Simulation summary

SbTaZr [I4/mmm] was studied in r2SCAN, where its net magnetic moment μ equals 0.00 μ_B/atom.
Within r2SCAN, a CuGaHg2S4(001) slab [I-42m] is found to have a VBM depth below vacuum of 5.08 eV.
BaDy2NiO5 [Pnma] was studied in r2SCAN+U (remark: 4f levels left out), where its calculated band-gap energy equals 2.35 eV.
Within r2SCAN, a C3Hf2Ti2(001) slab [C2/m] is found to have a work function Φ of 3.34 eV.
Within r2SCAN+rVV10, Ag2MgSiTe4 [I-42m] is found to have a net magnetic moment μ of 0.00 μ_B/atom.
Within r2SCAN+rVV10, ordered CdTe0.2S0.8 [I-4] is found to have a V/N of 26.7 Å³/atom.
Within r2SCAN, Al8YZr3 [R3m] is found to have a formation energy from the elements of -0.58 eV per atom.
Within r2SCAN+DMFT at 600 K with a fixed double counting, paramagnetic, Ge6Mn6Zr [P6/mmm] is found to have a DMFT bandgap E_g in the PM phase of 0.0 eV, a largest instantaneous local magnetic moment along one axis from DMFT of 2.50 Bohr magnetons and a largest long-lived local moment of the paramagnet along a single axis from dynamical mean-field theory of 1.72 Bohr magnetons.